DFT results

ZrTiO4 (I-4m2) / DFT-PBE / lowest zone-center optical phonon frequency (negative if imaginary) -168.8 1/cm
La2ScAlO6 (R-3, no. 148) / BLYP (remark: doubtful) / directionally averaged hole effective mass (harmonic mean) 1.049 mₑ